La2AlSi (space group Pmc21) | HSE06 hybrid DFT | computed band gap Eg: 0.0 eV
CrAg3S4 (space group P-43m) | TASK | density of states within about 0.2 eV of the Fermi energy: 0.510 states/eV per atom | spin polarization P close to the Fermi level: 62.27 % | highest spin moment of any atom: 2.305 Bohr magnetons
Ca2Zn3CdSe4Te2 (space group P1) | MS-B86bl (remark: doubtful: it includes the strain energy of another functional's geometry) | heat of formation: -0.9 eV atom⁻¹
Pd4CuIn3 (space group P4/mmm), in the Pd4CuAl3 lattice | r2SCAN+SOC | density of states within about 0.2 eV of the Fermi energy: 0.290 states/eV per atom